Simulation summary

When the (100) surface of monoclinic AlPt₅ (C2/m, no. 12) (thickness t = 11.5 Å) is calculated with EAM (force field), the surface energy is 2.41 J/m².
We ran GGA-PBEsol on the (100) surface of orthorhombic ClO₄Tl (thickness t = 9.3 Å) and found that its surface energy is 0.12 J/m².
When the (110) surface of tetragonal Al₃Ni₄Zn (P4/mmm, no. 123) (thickness t = 6.1 Å) is calculated with AM05 (remark: doubtful: it includes the strain energy of another functional's geometry), the surface energy is 2.06 J/m².
We ran optB88-vdW on the (110) surface of Sc2ZrPd3 (P4/mmm) (9.1 Å film) (remark: doubtful: it includes the strain energy of another functional's geometry) and found that its surface energy is 1.48 J/m².
We ran GGA-PBEsol on the (100) surface of orthorhombic AlSi₂Zr₂ (Immm, no. 71) (thickness t = 5.8 Å) and found that its surface energy is 2.03 J/m².
We ran GGA-PBEsol on the (010) surface of orthorhombic GeNbPt (Pnma, no. 62) (thickness t = 3.9 Å) and found that its surface energy is 1.97 J/m².
When the (110) surface of Nb3MoRu (Cmcm) (8.7 Å film) is calculated with r2SCAN+SOC, the surface energy is 2.84 J/m².
We ran GGA-PBEsol on the (110) surface of tetragonal Fe₅Pd₄Pt (P4/mmm, no. 123) (thickness t = 7.6 Å) and found that its surface energy is 2.27 J/m².
We ran HSE on the (101̄0) surface of trigonal Ba₂S₃Sr (P3̄m1, no. 164) (thickness t = 3.8 Å) and found that its surface energy is 0.73 J/m².
When the (100) surface of monoclinic Ba₂CaSr₆ (C2/m, no. 12) (thickness t = 12.6 Å) is calculated with PET-OMat-S (machine-learned potential), the surface energy is 0.32 J/m².
When the (110) surface of tetragonal MoW₈ (I4/mmm, no. 139) (thickness t = 13.4 Å) is calculated with GGA-PBEsol, the surface energy is 3.56 J/m².
We ran MACE-MPA-0 (machine-learned potential) on the (110) surface of monoclinic Pd₂Sr₂Zn₃ (C2/m, no. 12) (thickness t = 11.4 Å) and found that its surface energy is 0.83 J/m².